Simulation summary

LaYO3 in P21/m, (010) surface, 5.7 Å film by DFT-LDA -> valence band maximum below the vacuum level 4.16 eV
CdZnPF in P-6m2, (11-20) surface, 6.1 Å film by DFT-LDA -> valence band maximum below the vacuum level 5.65 eV
Sb₂Se₂Te in R3̄m, no. 166, isolated sheet, 3 layers by PBE+D4 -> valence band maximum below the vacuum level 5.01 eV
Zn₂SO(110) surface in P4/mmm, no. 123, 7.1 Å film by GGA-PBEsol -> valence band maximum below the vacuum level 5.20 eV
ordered Sn₀.₅Ge₀.₅N(010) surface in Ima2, no. 46, 11.7 Å film by GGA-PBE -> valence band maximum below the vacuum level 4.44 eV
tetragonal tungsten trioxide(100) surface in P4/ncc, no. 130, 7.9 Å film by GGA-PBE -> valence band maximum below the vacuum level 8.35 eV
HInO₂(100) surface in Pmn2₁, no. 31, 16.7 Å film by PBE+D3 -> valence band maximum below the vacuum level 6.42 eV
AlGa₃PAs₃(112̄0) surface in R3m, no. 160, 7.9 Å film by DFT-LDA -> valence band maximum below the vacuum level 5.22 eV